Computed values

We ran r²SCAN-D4/SMD//B3LYP-D4 with 12 explicit outer waters on the reduction of neutral [TiF₄(H₂O)₂] to its monoanion [TiF₄(H₂O)₂]⁻ in water (remark: the method's mean absolute error on like measurements is 0.30 V) and found that its standard redox potential (vs. SHE) is -0.62 V.